compound  system  experiment  method  remark  result
1L ZrNCl/Bi(0001) interface  -  -  r2SCAN+rVV10 with HSE06 band edges  this method failed a lab check: a barrier's change between two contacts, against spectra  n-type Schottky barrier height 0.20 eV; p-type Schottky barrier height 2.681 eV
InP3 on 6H-SiC(000-1)  -  -  r2SCAN with HSE06 band edges  this method failed its lab check  n-type Schottky barrier height 0.77 eV; p-type Schottky barrier height 2.14 eV
C49-TiSi2 on Si(001), with segregated Mg  -  -  r2SCAN with HSE06 band edges  this method failed its lab check  n-type Schottky barrier height 0.21 eV; p-type Schottky barrier height 0.91 eV
interface between Lu and diamond(111)  -  -  r2SCAN with HSE06 band edges  this method failed its lab check  n-type Schottky barrier height 3.98 eV; p-type Schottky barrier height 1.31 eV
interface between Rh and GaP(110)  -  -  r2SCAN with HSE06 band edges  this method failed a lab check: a barrier's change between two contacts on one III–V crystal; this method failed a lab check: a barrier's change between two nitrides or other such compounds on Si or Ge  n-type Schottky barrier height 1.35 eV; p-type Schottky barrier height 0.88 eV
PdSb2(111) [Pa-3]/NbBO4(110) [I4_1/amd] contact  -  -  r2SCAN+rVV10 with HSE06 band edges  this method failed a lab check: a barrier's change between two metals on one substrate  n-type Schottky barrier height 0.72 eV; p-type Schottky barrier height 3.59 eV
HfGa3 on AlN(0001)  -  -  r2SCAN with HSE06 band edges  this method failed its lab check  n-type Schottky barrier height 2.46 eV; p-type Schottky barrier height 3.14 eV
P4/mbm Nb3Si2(100) on Pbca PdS2(001)  -  -  r2SCAN+rVV10 with HSE06 band edges  this method failed a lab check: a barrier's change between two metals on one substrate  n-type Schottky barrier height 0.50 eV; p-type Schottky barrier height 0.41 eV
La4Sb3 on CdS(10-10)  -  -  r2SCAN with HSE06 band edges  this method failed its lab check  n-type Schottky barrier height -0.23 eV; p-type Schottky barrier height 2.40 eV
1L GeS/Cu(111) interface  -  -  r2SCAN+rVV10 with HSE06 band edges  this method failed a lab check: a barrier's change between two contacts, against spectra  n-type Schottky barrier height 0.98 eV; p-type Schottky barrier height 1.42 eV
interface between TaAl3 and AlN(10-10)  -  -  r2SCAN with HSE06 band edges  this method failed its lab check  n-type Schottky barrier height 2.46 eV; p-type Schottky barrier height 3.14 eV
a-Ti0.8Zr0.2O2/SiGe3 interface  -  -  r2SCAN with hybrid band edges  a learned potential made the glass; this method failed its lab check  ΔEc (Ti0.8Zr0.2O2 relative to SiGe3) 0.874 eV; ΔEv (hole barrier) 3.089 eV
AuSn(10-11) [P6_3/mmc]/ZnTe(100) [F-43m] contact  -  -  r2SCAN+rVV10 with HSE06 band edges  this method failed a lab check: a barrier's change between two metals on one substrate  n-type Schottky barrier height 1.47 eV; p-type Schottky barrier height 0.57 eV
Ni(001) on HfO2(110) (polar orthorhombic hafnia structure)  -  Ni on HfO2: Schottky barrier for electrons = 3.4 eV (ALD film on (100) Si, internal photoemission)  r2SCAN+rVV10 with HSE06 band edges  -  n-type Schottky barrier height 2.97 eV
interface between Sn and AlSb(001)  -  -  r2SCAN with HSE06 band edges  this method failed a lab check: a barrier's change between two contacts on one III–V crystal; this method failed a lab check: a barrier's change between two nitrides or other such compounds on Si or Ge  n-type Schottky barrier height 0.26 eV; p-type Schottky barrier height 1.31 eV
Ag(001) on top of Ga2O3(010) (β-gallia type)  -  -  r2SCAN+rVV10 with HSE06 band edges  -  n-type Schottky barrier height 1.41 eV
P-3m1 Ta2C(0001) on I41/amd HfSiO4(101)  -  -  r2SCAN+rVV10 with HSE06 band edges  this method failed a lab check: a barrier's change between two metals on one substrate  n-type Schottky barrier height 3.01 eV; p-type Schottky barrier height 4.28 eV
Co2Si(101) [Pnma]/BAs(110) [F-43m] contact  -  -  r2SCAN+rVV10 with HSE06 band edges  this method failed a lab check: a barrier's change between two metals on one substrate  n-type Schottky barrier height 1.22 eV; p-type Schottky barrier height 0.54 eV
Fm-3m VN(100) on Pnma LaLuO3(100)  -  -  r2SCAN+rVV10 with HSE06 band edges  this method failed a lab check: a barrier's change between two metals on one substrate  n-type Schottky barrier height 3.04 eV; p-type Schottky barrier height 3.51 eV
TiN(001) on ZrO2(100) (polar orthorhombic hafnia structure)  -  TiN on ZrO2: Schottky barrier for electrons = 2 eV (film, in ZrO2/SrO/ZrO2 capacitor stack, approximate, internal photoemission)  r2SCAN+rVV10 with HSE06 band edges  -  n-type Schottky barrier height 1.30 eV
MoGe2(100) [Pnma]/MgV2O6(10-1) [C2/m] contact  -  -  r2SCAN+rVV10 with HSE06 band edges  this method failed a lab check: a barrier's change between two metals on one substrate  n-type Schottky barrier height 0.60 eV; p-type Schottky barrier height 3.39 eV
F in an interstitial site at the interface between TiSi(010) and the Si(110) substrate  at a coverage of 1.59 × 10¹⁴ atoms cm⁻²  -  DFT-HSE06  another sort of site lies lower; an idealized interface; the same calculation in r2SCAN failed its lab check  Schottky barrier height for electrons 0.52 eV; hole Schottky barrier height 0.63 eV
interface between La2Sb and 3C-SiC(001)  -  -  r2SCAN with HSE06 band edges  this method failed its lab check  n-type Schottky barrier height 0.34 eV; p-type Schottky barrier height 1.88 eV
interface between Ag3Sn and Ge(110)  -  -  r2SCAN with HSE06 band edges  this method failed its lab check  n-type Schottky barrier height 0.64 eV; p-type Schottky barrier height 0.02 eV